We ran HSE06 hybrid DFT on silver on the zinc site neighboring sodium on the zinc site in zincite (ZnO) (energetically preferred configuration in each charge state) (remark: the pair may not be bound; it may have changed its form; not checked against measurements) and found that its (-1/-2) charge transition level above the VBM at +2% biaxial strain in the (001) plane is 1.890 eV.
We ran DFT-LDA on antipolar Pbca-ZrO2 with 6.25% of the host cations replaced by strontium and 3.12% of the oxygen sites left vacant to compensate (epitaxially strained to the (001) plane of the polar phase at +2% biaxial strain, in its own lowest-energy orientation, single Zr30Sr2O62 SQS) (remark: not checked against measurements) and found that its shortest pseudocubic lattice parameter is 4.951 Å, its median of the three pseudocubic lattice parameters is 5.122 Å and its largest of the three pseudocubic cell lengths is 5.338 Å.
When a bilayer of GaSe-type In2SeTe (Se-In-In-Te from the bottom) in AbbA BaaB stacking (sites lettered from the bottom, anions in capitals) is calculated with rev-vdW-DF2 (remark: not checked against measurements), the VBM energy with the top-side vacuum level set to zero is -5.299 eV and the E_CBM w.r.t. the vacuum above the top surface is -4.557 eV.
We ran HISS on Sc on Si's site next to Sc on Si's site in 4H-SiC in P63mc (on the quasi-cubic site of Si and the quasi-cubic site of Si, net spin 0 μB at charge 0 and 1 μB at charge -1, in a metastable form at charge -1) (remark: the spin is unsure; may be a broken-symmetry spin state) and found that its configuration coordinate displacement ΔQ for the 0/-1 transition is 1.10 amu^½ Å and its maximum ionic displacement between the 0 and -1 charge states is 0.13 Å.